Sc4In3N7 (space group #12)
functional: DFT-PBEsol
remark: doubtful: it includes the strain energy of another functional's geometry
E_form: -1.09 eV per atom

ScZrPt4 (space group #216)
functional: DFT-PBE
E_form: -0.86 eV per atom

ordered Mg0.5Zn0.5Se (space group #156)
functional: DFT-PBE
E_form: -0.97 eV per atom

HgZn3S4 (space group P3m1)
functional: DFT-PBE
E_form: -0.63 eV per atom

Ga2AlInO6 (space group #146)
functional: SevenNet-0 (machine-learned potential)
E_form: -2.05 eV per atom

AuAg4 (space group #166)
functional: PET-OMAD-S (machine-learned potential)
E_form: -0.02 eV per atom

Mg3HgS2Se2 (space group #25)
functional: PET-OMat-S (machine-learned potential)
E_form: -1.03 eV per atom

Cd2HgZn3Te6 (space group P3m1)
functional: DFT-PBEsol
E_form: -0.32 eV per atom

PdIrSi (space group #189)
functional: DFT-PBE
E_form: -0.53 eV per atom

ZnPbO3 (space group #12)
functional: DFT-PBE
remark: doubtful: it includes the strain energy of another functional's geometry
E_form: -1.01 eV per atom

boron nitride (space group #187), initial structure: P-6m2
functional: SevenNet-0 (machine-learned potential)
remark: doubtful: it includes the strain energy of another functional's geometry
E_form: -1.33 eV per atom
observed: BN (phase not stated): formation enthalpy = -254 kJ/mol, or -1.3161 eV/atom (298 K)

Hg2TeS (space group R-3m)
functional: DFT-PBEsol
remark: doubtful: it includes the strain energy of another functional's geometry
E_form: -0.01 eV per atom

ordered SnS0.5Se1.5 (space group #5)
functional: DFT-PBE
remark: doubtful: it includes the strain energy of another functional's geometry
E_form: -0.30 eV per atom

IrCoAl2 (space group P4/mmm)
functional: DFT-PBE
E_form: -0.75 eV per atom

WCu (space group Pmma)
functional: DFT-r2SCAN
remark: doubtful: it includes the strain energy of another functional's geometry
E_form: 0.38 eV per atom

ordered Cd0.2Hg0.8Te (space group #119)
functional: DFT-PBEsol
E_form: -0.14 eV per atom

MgCdSi (space group #119)
functional: DFT-PBEsol
E_form: 0.29 eV per atom

SrReH9 (space group #194)
functional: PET-OMat-S+D3(BJ) (machine-learned potential)
E_form: -0.32 eV per atom

CdPtF6 (space group #148)
functional: SevenNet-l3i5 (machine-learned potential)
E_form: -1.73 eV per atom

antiperovskite La3AlC
functional: PET-MAD-S 1.6 (machine-learned potential)
E_form: -0.33 eV per atom

Hg2SnSe2Te (space group #44)
functional: LAK
remark: doubtful: it includes the strain energy of another functional's geometry
E_form: 0.04 eV per atom

Ni2TlS2 (space group I4/mmm)
functional: DFT (LDA)
E_form: -0.48 eV per atom

Rb3HI2 (space group #123)
functional: PBE+D3(BJ)
E_form: -1.12 eV per atom

In3AlN3As (space group #160)
functional: DFT-PBE
E_form: -0.06 eV per atom